SnSi2 in Cm, +3.6% uniaxial strain along [100] by r²SCAN+D3(BJ) => energy relative to the unstrained cell 11.07 meV/atom, uniaxial stress, positive in tension 4.037 GPa
GaIn2N5Sc2 in R3m, ε = +3% along [0001], all other strain components zero by PET-OMat-S (machine-learned potential) => energy relative to the unstrained cell 11.53 meV/atom, uniaxial stress, positive in tension 10.37 GPa
Ni3Pt in Pmmm, +2.4% uniaxial deformation along [010] by PET-OMat-S (machine-learned potential) => energy relative to the unstrained cell 2.955 meV/atom, uniaxial stress, positive in tension 3.366 GPa
CoFe in Cmmm, -0.5% uniaxial deformation along [001] by MEAM (force field) => energy relative to the unstrained cell 0.200 meV/atom, uniaxial stress, positive in tension -1.115 GPa
Ag2CoCu5 in P3m1, ε = -2.25% along [1-100], all other strain components zero by EAM (force field) => energy relative to the unstrained cell 3.370 meV/atom, uniaxial stress, positive in tension -3.679 GPa
Fe4Co3Ni in Im-3m, +2% uniaxial strain along [111] by MEAM (force field) => energy relative to the unstrained cell 4.890 meV/atom, uniaxial stress, positive in tension 6.567 GPa
BiSSbTe2 in R3m, +2% biaxial (0001) strain at constant perpendicular cell length by PET-MAD-S 1.6+D3(BJ) (machine-learned potential) => energy relative to the unstrained cell 7.303 meV/atom, mean in-plane stress, positive in tension 1.812 GPa
MoNbSi6Ta in P2, -1% uniaxial deformation along [001] by PET-MAD-S 1.6 (machine-learned potential) => energy relative to the unstrained cell 1.410 meV/atom, uniaxial stress, positive in tension -3.355 GPa
Hg2STe in P3m1, -2% biaxial strain parallel to (0001) by AM05 => energy relative to the unstrained cell 5.650 meV/atom, mean in-plane stress, positive in tension -1.443 GPa
C, two-dimensional structure, biaxial strain ε_∥ = +1.6% by PET-OMat-S (machine-learned potential) => energy relative to the unstrained cell 16.64 meV/atom, mean in-plane stress, positive in tension 6.093 N/m
LaOS in Cmce, +0.75% uniaxial deformation along [100] by r²SCAN => energy relative to the unstrained cell 0.389 meV/atom, uniaxial stress, positive in tension 0.850 GPa
cubic perovskite O3SrTi, +1% biaxial strain parallel to (111) by RPBE => energy relative to the unstrained cell 2.575 meV/atom, mean in-plane stress, positive in tension 3.288 GPa